Calculations on adsorbed CH3CCCCH on Mo(110) with detailed balance with unit sticking on optB88-vdW//rev-vdW-DF2 (remark: the same calculation in rev-vdW-DF2 missed its lab check on binding energies) yield a log10(k_des/s⁻¹) at 200 °C of -37.8, a log10(k_des/s⁻¹) at 300 °C of -27.9 and a log10(k_des/s⁻¹) at 400 °C of -21.0.

With detailed balance with unit sticking on r2SCAN+rVV10//rev-vdW-DF2, we obtain for adsorbed C2H4 on Ru(10-11) (remark: the same calculation in rev-vdW-DF2 missed its lab check on binding energies) a log10(k_des/s⁻¹) at 200 °C of -3.4, a log10(k_des/s⁻¹) at 300 °C of 0.1 and a log10(k_des/s⁻¹) at 400 °C of 2.6.

With detailed balance with unit sticking on rev-vdW-DF2, we obtain for AlH2I adsorbed on Al/Ni-terminated NiAl(110) (remark: this method missed its lab check on binding energies) a log10(k_des/s⁻¹) at 200 °C of -4.1, a log10(k_des/s⁻¹) at 300 °C of -0.4 and a log10(k_des/s⁻¹) at 400 °C of 2.2.

With detailed balance with unit sticking on optB88-vdW//rev-vdW-DF2, we obtain for CH3NCH2 on the Mo/Si-terminated (110) surface of tetragonal MoSi2 (remark: the same calculation in rev-vdW-DF2 missed its lab check on binding energies) a log10(k_des/s⁻¹) at 200 °C of -3.3, a log10(k_des/s⁻¹) at 300 °C of 0.4 and a log10(k_des/s⁻¹) at 400 °C of 3.0.

With detailed balance with unit sticking on r2SCAN+rVV10//rev-vdW-DF2, we obtain for SiF2I2 on the Si-terminated C49-TiSi2(021) surface (a < c < b) (remark: the same calculation in rev-vdW-DF2 missed its lab check on binding energies) a log10(k_des/s⁻¹) at 200 °C of 12.9, a log10(k_des/s⁻¹) at 300 °C of 13.5 and a log10(k_des/s⁻¹) at 400 °C of 13.9.